Task: estimate the r2SCAN with HSE06 band edges result for the point defect Fe_Ta in tantalum(V) nitride (Cmcm, No. 63) (Wyckoff position 4c, 6-fold coordinated by N, mean distance 2.08 Å, elemental reservoirs) (remark: not checked against measurements).
Answer: formation energy with Fermi level in mid gap 5.60 eV and most stable charge with Fermi level in mid gap -2 e

Q: What does transition-state theory on HSE06-D3(BJ)//r2SCAN+rVV10 give for bis(dimethylamino)dimethylsilane adsorbed on hydroxylated monoclinic ZrO2(-111) with 4.5 bridging OH nm⁻² (1.33 nm² periodic slab model) (remark: not checked against measurements; includes a rearrangement of the surface)?
A: The Arrhenius activation energy of molecular desorption (250 °C) is 1.61 eV, the log10 of the rate constant of molecular desorption in s⁻¹ (150 °C) is 1.7, the log10 of the rate constant of molecular desorption in s⁻¹ (250 °C) is 5.4, the log10 of the rate constant of molecular desorption in s⁻¹ (350 °C) is 7.9 and the log10 of the rate constant of molecular desorption in s⁻¹ (450 °C) is 9.7.

Task: estimate the DFT-r2SCAN result for the point defect Ag_i in 4H-silicon carbide (total spin moment of 0 μB in the +1 charge state and 1 μB in the 0 charge state) (remark: one charge is never the lowest (negative U); one vibration describes it poorly; such values missed their lab check).
Answer: Huang Rhys factor (charge +1, from the geometry of charge 0) 27, effective phonon energy (charge +1, along the +1/0 configuration coordinate) 26 meV, effective phonon energy (charge 0, along the +1/0 configuration coordinate) 21 meV and emission width at 0 K (hole capture at charge 0) 0.28 eV

Task: estimate the DFT-r2SCAN result for the 11 O atoms (those within 4 Å of the defect) at an O vacancy holding one H (charge +1; as H on metal; the missing O was bonded to 1 In and 2 Ga; nearest metals Zn at 2.0 Å, In at 2.3 Å, Ga at 2.7 Å, Ga at 3.1 Å and Ga at 3.4 Å) in amorphous In-Ga-Zn oxide (In:Ga:Zn = 1:4:1) (remark: not checked against measurements; a learned potential made the glass; includes a lasting rearrangement of the glass; without the cell's charged background, about 0.2 eV higher per unit of positive charge).
Answer: mean initial-state O 1s binding-energy shift (relative to the same atoms without the defect) 0.04 eV